formula	case	functional	remark	result
low-density amorphous InGaZnO4 (5.53 g/cm³)	random atom, defect-free	HSE06 ΔSCF on r2SCAN geometries	not checked against measurements; a learned potential made the glass	core-level In 3d binding-energy shift (relative to its element's mean in the defect-free film, mean over 16 sites) 0.01 eV; core-level In 3d binding-energy shift (relative to its element's mean in the defect-free film, lowest of 16 sites) -0.45 eV; core-level In 3d binding-energy shift (relative to its element's mean in the defect-free film, highest of 16 sites) 0.33 eV; scatter (1σ) of the core-level In 3d binding-energy shift (over 16 sites) 0.20 eV; core-level In 3d binding-energy shift (relative to its element's mean in the defect-free film, mean over the 6 sites where it's bonded to 5 O) 0.07 eV; core-level In 3d binding-energy shift (relative to its element's mean in the defect-free film, mean over the 10 sites where it's bonded to 6 O) -0.02 eV
amorphous SiO2 with 4.1 OH groups/nm²	surface O atom (bonded to Si, and to Hf of the adsorbate; 0.5 Å below the adsorbate-free surface's top heavy atom; one of 2 alike) beside the adsorbed product of the step O-H* + O-HfI3* → (O)2HfI2* + HI (earlier: HfI4 binds at O-H and loses I as HI), coverage 0.69 per nm²	HSE06 ΔSCF on r2SCAN+rVV10 geometries	its lab check passed, but had no case like this; one small patch, and a learned potential made the glass; the surface is metastable, as it has a lower form; the product may have lower forms	core-level O 1s binding energy (from the vacuum level of the adsorbate-free surface, calibrated to one measured line) 537.46 eV; core-level O 1s binding-energy shift (relative to the substrate's own line) -0.71 eV